First-principles data

B2 YRh (space group Pm$\bar{3}$m, cubic)
functional: PBE0
m$_{spin}$(Rh): 0.00 μB